First-principles data

* CdAsCl (P21/m, No. 11): r²SCAN+rVV10 electron effective mass along the b axis 0.14 m0, electron effective mass along a direction 2° from the reciprocal axis c* 0.28 m0, m_e* at 2° from a 0.78 m0